DFT results

Crystal & Symmetry & Case & Theory & Remark & Result \\
\hline
tetragonal MgIn2SnAs4 (magnesium indium tin arsenide) & No. 121 & - & r2SCAN+rVV10 & - & a-axis lattice thermal conductivity at room temperature (r2SCAN, phonon BTE) 12.66 W m-1 K-1; BTE-calculated b-direction phonon thermal conductivity κph at room temperature in r2SCAN 12.66 W m-1 K-1; c-axis lattice thermal conductivity at room temperature from the Boltzmann transport equation with r2SCAN 12.52 W m-1 K-1; κ-weighted median phonon MFP (r2SCAN, BTE, 300 K) 275.3 nm; average LTC at room temperature excluding isotope scattering, from r2SCAN Boltzmann transport calculations 12.71 W m-1 K-1; four-phonon scattering fraction for heat-carrying modes at room temperature from the Boltzmann transport equation with r2SCAN 13.8 % \\
monoclinic CaCd2Te3 (calcium cadmium telluride) & No. 9 & (010)-oriented surface & r2SCAN+rVV10 & - & surface energy σ 0.4 J m-2 \\
orthorhombic CaBi2 intermetallic & No. 63 & (021)-oriented surface & r2SCAN+rVV10 & - & work function Φ 4.2 eV \\
orthorhombic CaV4O10 (calcium vanadium oxide) & No. 25 & - & Boltzmann equation in the hybrid HSE06 & without scattering by spins & ratio of maximum to minimum directional lattice thermal conductivity at room temperature from the Boltzmann transport equation with HSE06 4.38; lattice contribution to the thermal conductivity at room temperature, minimized over direction (Boltzmann equation, HSE06 hybrid functional) 1.47 W m-1 K-1; HSE06-BTE ⟨κl⟩ at room temperature 3.91 W m-1 K-1; directionally averaged HSE06 κL at room temperature with 50 nm grains 2.7 W m-1 K-1 \\
orthorhombic KSr2BiO5 (potassium strontium bismuth oxide) & No. 71 & (100)-oriented surface & r2SCAN & - & surface energy σ 0.7 J m-2 \\
orthorhombic Pb2PtO4 (lead platinum oxide) & No. 55 & - & r2SCAN & - & net magnetization 0.0 μB per atom \\
tetragonal Ba3Hf2O7 (barium hafnium oxide) & No. 139 & gap: HSE06, wavelength: 589, thickness: 500 & r2SCAN with independent particles and HSE06's gap & - & spread of the absorption onset energy E_onset between polarisations 0.17 eV; abs. coeff. (589 nm) 0.00 per μm; maximum theoretical power conversion efficiency (PCE) of a solar absorber layer 500 nm thick 0.0 %; ε∞ (IPA) 3.92; Abbe number (νd) 41.2 \\
monoclinic TbSnO3Cl & No. 12 & - & r2SCANh & 4f moments left out & net magnetization 0.0 μB per atom \\
Ca4HfO6 & R-3c & - & r2SCAN & - & formation energy -3.3 eV atom⁻¹ \\
monoclinic Ca2Cu6As5 (calcium copper arsenide) & No. 12 & - & r2SCAN & - & theoretical density 6.29 g/cm3; signed distance to the hull of all other phases (positive above) 16 meV/atom; energy of cohesion 3.66 eV atom⁻¹; DOS(EF) 0.24 per eV per atom \\
In3Te2 & R-3m & - & r2SCAN & - & formation energy -0.3 eV atom⁻¹ \\
LaPdSn & Pnma & - & r2SCAN & - & hyperbolic window width ΔE 0.00 eV; C*ab 5; lightness L* 74; CIE a* -4; b* 3; minimum principal-axis plasma energy ħω_p,min 2.65 eV \\
monoclinic Ag2HgGeTeSe3 & No. 8 & - & r2SCAN+rVV10 & - & bulk modulus 38 GPa \\
cubic perovskite potassium vanadium trifluoride & - & - & HSE06 & - & theoretical band gap 3.7 eV \\
orthorhombic PaSc2Fe intermetallic & No. 63 & - & r2SCAN & - & net magnetization 0.0 μB per atom \\
LuAP perovskite & - & - & r2SCAN, averaged at 300 K, over all directions & - & direction-averaged hole mass 3.44 m_e \\